| Formula | Symmetry | Theory | Remark | Result |
|---|---|---|---|---|
| RaInO6I | P312 | PET-MAD-S 1.6 (machine-learned potential) | - | C44 41.24 GPa; Hill-averaged Poisson ratio 0.293; longitudinal sound speed in the polycrystalline material 4.623 km/s; shear sound speed (polycrystalline) 2.501 km/s; Debye temperature from elastic constants 325.4 K |
| trigonal Cd4HgZnSe6 | P3m1, trigonal | Stillinger-Weber (force field) | - | C44 24.30 GPa; Hill-averaged Poisson ratio 0.282; longitudinal sound speed in the polycrystalline material 3.893 km/s; shear sound speed (polycrystalline) 2.143 km/s; Debye temperature from elastic constants 237.6 K |
| cubic CuInSn | F-43m, cubic | r²SCAN | - | C44 24.82 GPa; Hill-averaged Poisson ratio 0.337; longitudinal sound speed in the polycrystalline material 3.766 km/s; shear sound speed (polycrystalline) 1.869 km/s; Debye temperature from elastic constants 225.2 K |
| tetragonal TiIrRhIn | I-4m2, tetragonal | PET-OMAD-S (machine-learned potential) | - | C44 101.0 GPa; Hill-averaged Poisson ratio 0.322; longitudinal sound speed in the polycrystalline material 5.029 km/s; shear sound speed (polycrystalline) 2.579 km/s; Debye temperature from elastic constants 346.1 K |
| rhombohedral In7P4As3 | R3m, rhombohedral | PET-OMAD-S (machine-learned potential) | - | C44 24.28 GPa; Hill-averaged Poisson ratio 0.297; calculated Vickers hardness (empirical relation) 4.243 GPa; longitudinal sound speed in the polycrystalline material 4.353 km/s; shear sound speed (polycrystalline) 2.338 km/s; Debye temperature from elastic constants 260.4 K |
| Pb6HgSTe6 | R3m | GFN1-xTB (tight binding) | - | C44 91.53 GPa; Hill-averaged Poisson ratio 0.300; longitudinal sound speed in the polycrystalline material 4.039 km/s; shear sound speed (polycrystalline) 2.157 km/s; Debye temperature from elastic constants 234.8 K |
| tetragonal SrYRu2Ge2 | P4mm, tetragonal | PET-OMAD-S (machine-learned potential) | - | C44 32.65 GPa; Hill-averaged Poisson ratio 0.232; longitudinal sound speed in the polycrystalline material 4.124 km/s; shear sound speed (polycrystalline) 2.437 km/s; Debye temperature from elastic constants 291.4 K |
| Cr2PtAu5 | I4/mmm | PET-OMat-S (machine-learned potential) | - | C44 53.91 GPa; Hill-averaged Poisson ratio 0.375; longitudinal sound speed in the polycrystalline material 3.185 km/s; shear sound speed (polycrystalline) 1.422 km/s; Debye temperature from elastic constants 186.2 K |
| LiCu2Ge | Fm-3m | LDA | - | C44 98.28 GPa; Hill-averaged Poisson ratio 0.320 |
| tetragonal WRuPtNi | I-4m2, tetragonal | PET-OMat-S (machine-learned potential) | - | C44 149.3 GPa; Hill-averaged Poisson ratio 0.302; longitudinal sound speed in the polycrystalline material 5.266 km/s; shear sound speed (polycrystalline) 2.805 km/s; Debye temperature from elastic constants 386.9 K |
| cubic ZrGe (zirconium monogermanide) | Fm-3m, cubic | r²SCAN | - | C44 31.61 GPa; Hill-averaged Poisson ratio 0.298; longitudinal sound speed in the polycrystalline material 5.327 km/s; shear sound speed (polycrystalline) 2.858 km/s; Debye temperature from elastic constants 347.4 K |
| rhombohedral Ga7N2P5 | R3m, rhombohedral | GGA-PBEsol | - | C44 49.27 GPa; Hill-averaged Poisson ratio 0.271; calculated Vickers hardness (empirical relation) 7.886 GPa; longitudinal sound speed in the polycrystalline material 6.050 km/s; shear sound speed (polycrystalline) 3.390 km/s; Debye temperature from elastic constants 432.6 K |
| rhombohedral CdGaSbTe | R3m, rhombohedral | PET-MAD-S 1.6 (machine-learned potential) | - | C44 18.33 GPa; Hill-averaged Poisson ratio 0.285; longitudinal sound speed in the polycrystalline material 3.510 km/s; shear sound speed (polycrystalline) 1.925 km/s; Debye temperature from elastic constants 201.2 K |
| tetragonal TiVRu2Si4 | P4/mmm, tetragonal | r²SCAN | - | C44 36.95 GPa; Hill-averaged Poisson ratio 0.379; longitudinal sound speed in the polycrystalline material 6.481 km/s; shear sound speed (polycrystalline) 2.858 km/s; Debye temperature from elastic constants 408.9 K |
| LuLaO2 | R-3m | SevenNet-l3i5 (machine-learned potential) | - | C44 31.53 GPa; Hill-averaged Poisson ratio 0.315; longitudinal sound speed in the polycrystalline material 4.300 km/s; shear sound speed (polycrystalline) 2.236 km/s; Debye temperature from elastic constants 300.0 K |
| tetragonal Mn2OsAl3 | P4/mmm, tetragonal | r²SCAN | doubtful | C44 116.2 GPa; Hill-averaged Poisson ratio 0.232; longitudinal sound speed in the polycrystalline material 5.815 km/s; shear sound speed (polycrystalline) 3.434 km/s; Debye temperature from elastic constants 473.3 K |
| tetragonal Ag2ZnI4 (silver tetraiodozincate) | I-4, tetragonal | SevenNet-0 (machine-learned potential) | - | C44 6.81 GPa; Hill-averaged Poisson ratio 0.295; longitudinal sound speed in the polycrystalline material 1.948 km/s; shear sound speed (polycrystalline) 1.050 km/s; Debye temperature from elastic constants 104.2 K |
| rhombohedral MgLaPd2 | R-3m, rhombohedral | MACE-MPA-0 (machine-learned potential) | - | C44 27.98 GPa; Hill-averaged Poisson ratio 0.327; longitudinal sound speed in the polycrystalline material 3.871 km/s; shear sound speed (polycrystalline) 1.964 km/s; Debye temperature from elastic constants 233.2 K |
| tetragonal ZrV3Ru4 | P4/mmm, tetragonal | MACE-MPA-0 (machine-learned potential) | - | C44 36.72 GPa; Hill-averaged Poisson ratio 0.368; longitudinal sound speed in the polycrystalline material 5.036 km/s; shear sound speed (polycrystalline) 2.304 km/s; Debye temperature from elastic constants 314.8 K |
| rhombohedral Ba3Cd3SbAs2H3 | R3, rhombohedral | PET-OMAD-S (machine-learned potential) | - | C44 29.06 GPa; Hill-averaged Poisson ratio 0.250; longitudinal sound speed in the polycrystalline material 3.439 km/s; shear sound speed (polycrystalline) 1.985 km/s; Debye temperature from elastic constants 229.8 K |
| tetragonal ZrCu2Ga2 | I4/mmm, tetragonal | MACE-MPA-0 (machine-learned potential) | - | C44 56.45 GPa; Hill-averaged Poisson ratio 0.366; longitudinal sound speed in the polycrystalline material 4.668 km/s; shear sound speed (polycrystalline) 2.146 km/s; Debye temperature from elastic constants 287.0 K |
| Ga2AlBSb4 | P-42m | LDA | - | C44 47.50 GPa; Hill-averaged Poisson ratio 0.258; calculated Vickers hardness (empirical relation) 5.774 GPa; longitudinal sound speed in the polycrystalline material 4.606 km/s; shear sound speed (polycrystalline) 2.632 km/s; Debye temperature from elastic constants 297.9 K |
| tetragonal W2VSi2 | P4/mbm, tetragonal | SevenNet-0 (machine-learned potential) | - | C44 66.86 GPa; Hill-averaged Poisson ratio 0.389; longitudinal sound speed in the polycrystalline material 4.684 km/s; shear sound speed (polycrystalline) 1.994 km/s; Debye temperature from elastic constants 276.6 K |
| tetragonal ordered ZnSe0.75Te0.25 | I-42m, tetragonal | Stillinger-Weber (force field) | - | C44 38.90 GPa; Hill-averaged Poisson ratio 0.302; longitudinal sound speed in the polycrystalline material 4.660 km/s; shear sound speed (polycrystalline) 2.483 km/s; Debye temperature from elastic constants 285.1 K |
| tetragonal RuZnGa2 | P4/mmm, tetragonal | PET-OMAD-S (machine-learned potential) | doubtful: it relaxed to a cell whose proportions differ from the given one's by over 8% | C44 78.12 GPa; Hill-averaged Poisson ratio 0.370; longitudinal sound speed in the polycrystalline material 4.725 km/s; shear sound speed (polycrystalline) 2.149 km/s; Debye temperature from elastic constants 301.2 K |
| Hg3Se2Te | P3m1 | GGA-PBEsol | - | C44 12.02 GPa; Hill-averaged Poisson ratio 0.368; longitudinal sound speed in the polycrystalline material 2.878 km/s; shear sound speed (polycrystalline) 1.316 km/s; Debye temperature from elastic constants 140.8 K |
| cubic LaScGa2 | Fm-3m, cubic | GGA-PBEsol | - | C44 63.50 GPa; direction-averaged ωp 4.017 eV; direction-averaged ρλ 18.27 10⁻¹⁶ Ω m²; Hill-averaged Poisson ratio 0.260; longitudinal sound speed in the polycrystalline material 4.481 km/s; shear sound speed (polycrystalline) 2.552 km/s |
| trigonal Pb3Zr2HfO9 | P3m1, trigonal | SevenNet-0+D3(BJ) (machine-learned potential) | - | C44 38.98 GPa; Hill-averaged Poisson ratio 0.322; longitudinal sound speed in the polycrystalline material 4.811 km/s; shear sound speed (polycrystalline) 2.463 km/s; Debye temperature from elastic constants 334.9 K |
| tetragonal CaZnN | P42/mmc, tetragonal | SevenNet-l3i5 (machine-learned potential) | - | C44 31.49 GPa; Hill-averaged Poisson ratio 0.295; longitudinal sound speed in the polycrystalline material 5.567 km/s; shear sound speed (polycrystalline) 3.004 km/s; Debye temperature from elastic constants 393.6 K |
| rhombohedral Li2CaMgCl6 | R3, rhombohedral | PET-MAD-S 1.6+D3(BJ) (machine-learned potential) | - | C44 19.91 GPa; Hill-averaged Poisson ratio 0.281; longitudinal sound speed in the polycrystalline material 5.093 km/s; shear sound speed (polycrystalline) 2.810 km/s; Debye temperature from elastic constants 337.2 K |
| tetragonal SrTe2 | I4/mcm, tetragonal | GGA-PBEsol | - | C44 21.73 GPa; Hill-averaged Poisson ratio 0.264; longitudinal sound speed in the polycrystalline material 3.370 km/s; shear sound speed (polycrystalline) 1.909 km/s; Debye temperature from elastic constants 196.2 K |
| tetragonal CaLa2Li3 | P4/mmm, tetragonal | SevenNet-0 (machine-learned potential) | - | C44 13.81 GPa; Hill-averaged Poisson ratio 0.312; longitudinal sound speed in the polycrystalline material 3.427 km/s; shear sound speed (polycrystalline) 1.790 km/s; Debye temperature from elastic constants 194.1 K |